- gaseous Hf(NMe2)2⁺, doublet, cation of: bis(dimethylamido)hafnium: ωB97X-D3(BJ) Hf-N distance (center to ligand) 1.948 Å, N-Hf-N angle 115 degrees
- intermediate in the aqueous cleavage of the Hf-N bond of Hf(OH)3-NHHf(OH)3 (a cluster model of the oxidised surface of a nitride of Hf) by HF, 3 further explicit waters, etchant at 1 mol/L, a path on which the metal first binds the new group; at this point: with the bond whole and a new group other than water on the metal: B3LYP-D4/C-PCM Hf-N distance (bond to the leaving group) 2.291 Å, Hf-F distance (new bond) 2.012 Å, angle between the new bond and the bond to the leaving group 158 degrees
- gaseous Hf(NH2)4: PBE0-D3(BJ) Hf-N distance (centre to ligand) 2.033 Å, intrinsic atomic orbital charge on the central Hf 1.49 e, Bader charge on the central Hf 2.53 e
- transition state of the gas-phase reaction Hf(N(CH3)2)4 + Si(NH2)4 → Hf(NHSi(NH2)3)(N(CH3)2)3 + HN(CH3)2, singlet path; second reactant: a molecular model of an amino group; surface modeled: silicon nitride: ωB97X-D3(BJ) (remark: another of the model's groups binds in the highest saddle, which may lie too low) Hf-N distance (breaking bond) 2.33 Å, Hf-N Mayer bond order (breaking bond) 0.52, H-N distance (breaking bond) 1.21 Å, H-N Mayer bond order (breaking bond) 0.52, Hf-N distance (forming bond) 2.41 Å, Hf-N Mayer bond order (forming bond) 0.40
- fourth transition state in the aqueous cleavage of the Hf-N bond of Hf(OH)3-NH2 (a cluster model of the oxidised surface of a nitride of Hf) by H2O2 (keeping its O-O bond), 3 further explicit waters, etchant at 1 mol/L, a path on which the metal first binds the new group; at this point: Hf-N breaks: B3LYP-D4/C-PCM Hf-N distance (bond to the leaving group) 3.161 Å, magnitude of the imaginary frequency 136 cm-1